DFT results

holmium(III) sulfide (R3̄)
functional: r2SCAN+rVV10
density: 5.53 g/cm³
experiment: Ho2S3 (monoclinic, P21/m): density 5.92 g/cm³